When Pd₁₂Cu₆Sb (R3̄) is calculated with r2SCAN meta-GGA, the average Pd Bader charge is -0.19 e, the average Cu Bader charge is 0.25 e and the average Sb Bader charge is 0.74 e. We ran r2SCAN meta-GGA on Li₃CaVN₃ (R3̄) and found that its number of electrons in occupied 3d states per V atom is 3.4, its vanadium 3d band centre (filled states only, valence band top at zero) is -1.96 eV, its number of electrons in occupied 2p states per N atom is 4.5 and its nitrogen 2p band centre (filled states only, valence band top at zero) is -1.82 eV. We ran r2SCAN meta-GGA on Sm₃Ga₂ (I4/mcm) and found that its atomic volume is 26.6 A^3/atom. When MgAgGa (P6̄2m) is calculated with r2SCAN meta-GGA, the formation energy per atom is -0.16 eV/atom. We ran r2SCAN+U on ThU₈O₁₈ (P1̄) and found that its net magnetization is 0.00 μ_B/atom. We ran GW (G₀W₀@r2SCAN) on K₃LuV₂O₈ (P3̄m1) and found that its calculated direct gap Eg^dir is 6.12 eV, its quasi-particle pole strength at the valence band top is 0.75, its quasiparticle weight at the conduction band minimum is 0.76, its calculated fundamental gap including spin–orbit effects is 5.98 eV and its calculated direct gap Eg,dir with spin-orbit coupling included is 6.05 eV. We ran r2SCAN with spin–orbit coupling on marcasite-type RuTe2 (Pnnm) and found that its valence-band spin-splitting energy is 0.00 meV, its linear-in-k valence-band spin-splitting parameter is 0.00 eV Å, its spin-splitting energy ΔE (CB) is 0.00 meV and its coefficient α of the linear-in-k spin splitting in the conduction band is 0.00 eV Å. We ran r2SCAN meta-GGA on Li₂CaPuF₈ (I4̄) and found that its magnitude of the spin contribution to the plutonium magnetic moment in the presence of SOC is 3.41 μ_B and its net spin magnetic moment including spin–orbit interaction is 3.85 μB per formula unit.